Calculated properties

formula, system, method, remark, Bader atomic charge of Sc [e], sum of the Bader charges of the ligands [e], outward movement of the Sc atom [Å], shortest bond length between the Sc atom and the surface [Å], number of remaining Sc–surface bonds
bare (111) facet of bixbyite-structured Sc₂O₃, "top Sc atom (originally bonded to 5 O) carrying 1 OCH3 (the surface has 1 H on its O atoms), 1.67 nm² surface cell", r²SCAN+rVV10, -, 2.07, -0.76, -0.06, 2.00, 4
ScF₃(100) slab at its fivefold-coordinated site, "top Sc atom (originally bonded to 5 F) carrying 3 CH3COO (the surface has 3 F fewer), 1.62 nm² surface cell", r²SCAN+rVV10, a state may be metastable; includes a rearrangement of the surface, 2.25, -2.13, 0.12, 2.00, 3